Fe3Ge2Zr (P6_3/mmc), neutral Ge monovacancy, 36-atom cell, from the pure elements; DFT (PBEsol); formation enthalpy: 3.14 eV
KNaSr2Br6 (R3), neutral Br vacancy (site 1 of 2), 30-atom cell, from the pure elements; r2SCAN+rVV10; formation enthalpy: 4.65 eV
Al4Fe3 (C2/m), neutral Fe monovacancy (next to 7 Al and 5 Fe), 42-atom cell, Al-rich; MACE-MPA-0 (machine-learned potential); formation enthalpy: 0.63 eV
Al3As3InP (Pmm2), neutral P on the In site, 32-atom cell, from the pure elements; PET-MAD-S 1.6+D3(BJ) (machine-learned potential); formation enthalpy: 2.24 eV
In2Ga2P3As (Fmm2), neutral As interstitial, 32-atom cell, from the pure elements; HSE06 hybrid DFT (remark: doubtful: it includes the strain energy of another functional's geometry); formation enthalpy: 3.14 eV
beta-InSe (P63/mmc), neutral In vacancy, 32-atom cell, Se-rich; DFT-LDA (remark: doubtful: it includes the strain energy of another functional's geometry); formation enthalpy: 1.54 eV
Pb7S3Se4 (Cm), neutral Se on the S site (site 2 of 3), 42-atom cell, from the pure elements; r2SCAN meta-GGA; formation enthalpy: 0.03 eV
AlPt3Sc2 (R-3m), neutral Al on the Pt site, 24-atom cell, from the pure elements; HSE06 hybrid DFT (remark: doubtful: it includes the strain energy of another functional's geometry); formation enthalpy: 0.79 eV
Ge3Sn (P3m1), neutral Sn on the Ge site (site 5 of 6), 32-atom cell, Sn-rich; DFT (PBEsol); formation enthalpy: 0.17 eV
Al2PdSc4Zn (R-3m), neutral Zn on the Sc site (next to 4 Al, 3 Pd and 1 Zn), 32-atom cell, from the pure elements; HSE06 hybrid DFT (remark: doubtful: it includes the strain energy of another functional's geometry); formation enthalpy: 0.84 eV
Cd2STe (P3m1), neutral Te interstitial, 36-atom cell, from the pure elements; PET-MAD-S 1.6 (machine-learned potential); formation enthalpy: 1.54 eV
MoSiV2 (P4_2/mmc), neutral Si on the vanadium site, 32-atom cell, from the pure elements; r2SCAN meta-GGA; formation enthalpy: 1.14 eV